Computed values

* Lu4SnC2P in P-6m2: DFT (PBEsol) (remark: without LO-TO splitting) highest zone-center phonon 512 cm-1